1. dissociation of adsorbed HCOOH into adsorbed COOH and H on O-precovered Ru(0001) (11.8 O atoms per nm²), slab cell with a surface area of 1.02 nm²: harmonic transition-state theory on r2SCAN+rVV10//rev-vdW-DF2 (remark: the same calculation in rev-vdW-DF2 missed its lab check on clean surfaces' barriers) log10 kf(200 °C) in s⁻¹ 1.1, log10 kf(300 °C) in s⁻¹ 2.9, log10 kf(400 °C) in s⁻¹ 4.2, log10 of the backward rate constant in site⁻¹ s⁻¹ at 300 °C and unit coverages 4.9, log10 of the unblocked reaction probability per gas-surface encounter at 300 °C (no blocking by the layer) -6.4
2. C2* decomposition to 2 C* over CoSi2(110) with mixed Co–Si termination: harmonic transition-state theory on r2SCAN+rVV10//rev-vdW-DF2 (remark: the same calculation in rev-vdW-DF2 missed its lab check on barriers; the surface itself rearranges) log10 kf(200 °C) in s⁻¹ -6.2, log10 kf(300 °C) in s⁻¹ -2.8, log10 kf(400 °C) in s⁻¹ -0.5, log10 of the backward rate constant in site⁻¹ s⁻¹ at 300 °C and unit coverages 1.7